VPtS3Se (space group No. 6), cell parameters taken from SnPtS3Se; r2SCAN+rVV10; avg. NN distance rNN: 2.426 Å; avg. NN distance at the V site (6 neighbors): 2.467 Å
CoOF (space group P41212), spins up-up-down-down; DFT (PBEsol); avg. NN distance rNN: 1.836 Å
InSb4Te7 (space group No. 164), (0001) plane strained biaxially by +1.6%, remaining dimensions unchanged; r2SCAN+D3(BJ); avg. NN distance rNN: 3.053 Å; distance from tellurium to the closest atom in its first coordination shell: 3.018 Å; longest center-to-vertex distance in the Te coordination polyhedron: 3.195 Å
TaCr8 (space group No. 139), under +1.12% shear between [100] and [001]; r2SCAN meta-GGA; avg. NN distance rNN: 2.406 Å; distance from tantalum to the closest atom in its first coordination shell: 2.570 Å; longest center-to-vertex distance in the Ta coordination polyhedron: 2.931 Å
Nb3GaC2 (space group No. 194), cell parameters taken from W3GaC2; r2SCAN meta-GGA; avg. NN distance rNN: 2.249 Å; Nb-site bond distance averaged over the first neighbor shell: 2.169 Å
Cu4Ag3In3Sn2 (space group R3m), on the lattice of Au4Ag3In3Sn2; DFT (PBEsol); avg. NN distance rNN: 2.684 Å; avg. NN distance at the Cu site (8 neighbors): 2.811 Å
Cd3STe2 (space group P1), on the lattice of Hg3STe2; DFT (PBEsol); avg. NN distance rNN: 2.659 Å
Mn4FePd3 (space group No. 47), cell parameters taken from Mn4FeNi3; DFT (PBEsol); avg. NN distance rNN: 2.421 Å; Pd-site bond distance averaged over the first neighbor shell: 2.561 Å
LuYTl6 (space group No. 123), under +1.5% shear between [100] and [001]; r2SCAN meta-GGA; avg. NN distance rNN: 3.298 Å; distance from lutetium to the closest atom in its first coordination shell: 3.288 Å; longest center-to-vertex distance in the Lu coordination polyhedron: 3.339 Å
Ti5C6 (space group No. 65), cell parameters taken from Ti5B6; r2SCAN meta-GGA; avg. NN distance rNN: 1.992 Å; C-site bond distance averaged over the first neighbor shell: 2.096 Å
Pb6SSeTe4 (space group Cm), -3% biaxial strain in the (100) plane, other dimensions held; HSE06 hybrid DFT; avg. NN distance rNN: 3.050 Å; distance from selenium to the closest atom in its first coordination shell: 2.997 Å; longest center-to-vertex distance in the Se coordination polyhedron: 3.224 Å
TaTi5Pt2 (space group P-4m2), on the lattice of TaTi5Fe2; DFT (PBEsol); avg. NN distance rNN: 2.496 Å; avg. NN distance at the Pt site (12 neighbors): 2.730 Å
Rh4PtSi2 (space group No. 166), cell parameters taken from Rh4NiSi2; r2SCAN meta-GGA; avg. NN distance rNN: 2.386 Å; avg. NN distance at the Pt site (8 neighbors): 2.589 Å
Pu2Rh2In (space group P4/mbm), +2.4% uniaxial strain along [100], other dimensions held; DFT (PBEsol); avg. NN distance rNN: 2.800 Å; distance from plutonium to the closest atom in its first coordination shell: 2.777 Å; longest center-to-vertex distance in the Pu coordination polyhedron: 2.966 Å
Y2AuCu (space group No. 26), cell parameters taken from La2AuCu; r2SCAN meta-GGA; avg. NN distance rNN: 2.948 Å; avg. NN distance at the Y site (7 neighbors): 3.164 Å
FePtBi6 (space group No. 12), cell parameters taken from FePtSb6; r2SCAN meta-GGA; avg. NN distance rNN: 2.546 Å; Bi-site bond distance averaged over the first neighbor shell: 2.768 Å
Ti4FeAl5 (space group No. 123), cell parameters taken from Mn4FeAl5; DFT (PBEsol); avg. NN distance rNN: 2.508 Å; Ti-site bond distance averaged over the first neighbor shell: 2.694 Å
La2V2B3 (space group No. 12), cell parameters taken from La2V2C3; r2SCAN meta-GGA; avg. NN distance rNN: 2.183 Å; B-site bond distance averaged over the first neighbor shell: 2.027 Å
rutile-type iridium oxide, under +1.12% shear between [100] and [001]; r2SCAN meta-GGA; avg. NN distance rNN: 1.958 Å; distance from iridium to the closest atom in its first coordination shell: 1.958 Å; longest center-to-vertex distance in the Ir coordination polyhedron: 1.996 Å
Hf3SSeTe4 (space group P3m1), +1.6% biaxial strain in the (0001) plane, other dimensions held; r2SCAN+D3(BJ); avg. NN distance rNN: 2.769 Å; distance from hafnium to the closest atom in its first coordination shell: 2.572 Å; longest center-to-vertex distance in the Hf coordination polyhedron: 2.894 Å
Co4NiPt3 (space group Cm), on the lattice of Co4PdPt3; DFT (PBEsol); avg. NN distance rNN: 2.459 Å; avg. NN distance at the Ni site (13 neighbors): 2.682 Å
BaScCuSe3 (space group No. 63), +3% axial strain along [100] at fixed cross-section; r2SCAN meta-GGA; avg. NN distance rNN: 2.629 Å; distance from scandium to the closest atom in its first coordination shell: 2.721 Å; longest center-to-vertex distance in the Sc coordination polyhedron: 2.804 Å
Ti7In4 (space group No. 166), +1% axial strain along [0001] at fixed cross-section; DFT (PBEsol); avg. NN distance rNN: 2.791 Å; distance from titanium to the closest atom in its first coordination shell: 2.697 Å; longest center-to-vertex distance in the Ti coordination polyhedron: 3.048 Å
Pt4AgZn3 (space group No. 139), cell parameters taken from Pt4CuZn3; r2SCAN meta-GGA; avg. NN distance rNN: 2.622 Å; avg. NN distance at the Ag site (12 neighbors): 2.760 Å